Formula & Symmetry & Case & Theory & Remark & Result \\
\hline
monoclinic MgZnGa$_4$Se$_6$Te$_2$ & C2 & - & hybrid DFT (HSE06) & - & hole mass (harmonic mean over directions) 0.380 m_e; energy of mixing from MgGa2Se3Te and ZnGa2Se3Te in the C2 structure 15.84 meV/atom \\
β-RbCuC$_2$ & - & (110) surface plane, 12.6 Å thick film & hybrid DFT (HSE06) & - & calculated smallest direct gap 3.107 eV \\
tetragonal La$_2$Pd$_4$BiSb$_3$ (lanthanum palladium bismuth antimonide) & P$\bar{4}$m2 & Cu$_{Pd}$ center (site 2 of 3), 1/16 substitution & DFT (r2SCAN) & - & density of states within about 0.4 eV of the Fermi level 0.401 states/eV per atom \\
hexagonal Pd-In compound Pd$_3$In & P6$_3$/mmc & (0001) surface plane, 6.8 Å thick film & r²SCAN+rVV10 & doubtful & density of states within about 0.2 eV of the Fermi level 0.723 states/eV per atom \\
tetragonal ScFeSi (scandium iron silicide) & P4/nmm & neutral V$_{Sc}$ center, 24-atom simulation cell, with respect to the elemental phases & DFT-PBEsol & - & formation energy 3.64 eV \\
monoclinic ordered Mg$_{0.4}$Cd$_{0.6}$Te & Cm & neutral V$_{Te}$ center (site 2 of 5), 30-atom simulation cell, with respect to the elemental phases & DFT (r2SCAN) & - & formation energy 3.51 eV \\
rhombohedral Cd$_4$HgS$_3$Se$_2$ & R3m & - & hybrid DFT (HSE06) & - & calculated band gap 1.26 eV \\
tetragonal Lu$_2$GeTe & I$\bar{4}$2d & - & hybrid DFT (HSE06) & - & formation energy -0.71 eV/atom \\
cubic V-W compound VW & Pm$\bar{3}$m & - & DFT (r2SCAN) & - & density of states within about 0.4 eV of the Fermi level 0.881 states/eV per atom \\
monoclinic Rb$_2$TcBr$_2$I$_4$ & C2/m & (110) surface plane, 12.3 Å thick film & DFT (r2SCAN) & - & work function 5.41 eV \\
trigonal thallium nitrite (TlNO$_2$) & P3$_1$21 & - & hybrid DFT (HSE06) & - & electron effective mass 1.04 m_e \\
rhombohedral Sr$_2$RuRhO$_6$ (strontium ruthenium rhodium oxide) & R$\bar{3}$ & - & r²SCAN50 & doubtful & calculated widest gap near the Fermi level 4.704 eV; calculated gap between filled and empty levels 4.704 eV \\